DFT results

rev-vdW-DF2 predicts that SnSi2O6 (C2, monoclinic) has an electron band mass of 0.55 m_e.

DFT-LDA gives Pb3HfTi2O9 (Cmmm, orthorhombic) (at 2 GPa) an electron band mass of 0.68 m_e.